DFT results

MACE-MPA-0 (machine-learned potential) predicts that Hf₄AuZnC₂ (P6̄m2) has an elastic stiffness coefficient c44 of 54.13 GPa, an isotropic Poisson ratio (VRH) of 0.272, an aggregate compressional wave velocity VP of 3.945 km s⁻¹, a polycrystalline transverse sound velocity of 2.208 km s⁻¹ and a Debye temperature derived from elastic moduli of 287.9 K. vdW-DF-cx+SOC predicts that U₃Os₂NiAl₃ (P6̄2m) has a net spin moment of 0.37 μB/atom. r2SCAN+rVV10 predicts that CO₂ (Fm3̄m) has a formation energy of 2.33 eV/atom. MACE-MPA-0 (machine-learned potential) predicts that Mn2RuAuSb2 (P-4m2) (remark: without LO-TO splitting) has a highest Γ-point phonon frequency of 195 cm^-1. r2SCAN gives V₁₀Ru (C2/m) (+2% biaxial strain in the (001) plane, other dimensions held) an average nearest-neighbor distance of 2.543 Å, a shortest bond length from V to its first coordination sphere of 2.490 Å and a longest V–X distance (X = first-shell neighbor) of 2.662 Å. r2SCAN gives C₆H₅FN₂O₂ (P2₁/c) (remark: doubtful) a me* of 3.26 m_e. HSE06 predicts that Cd2MnO3 (P-3m1) has a maximum local spin moment of 4.570 Bohr magnetons. HSE06 gives WCr2PtC (P4/mmm) (-0.5% biaxial strain in the (001) plane) a near-Fermi-level density of states (DOS, window half-width ≈ 0.4 eV) of 0.381 states/eV per atom, a maximum local spin moment of 2.320 Bohr magnetons, a ΔE vs. the undeformed cell of 0.964 meV atom⁻¹ and a mean in-plane stress (negative in compression) of -2.591 GPa.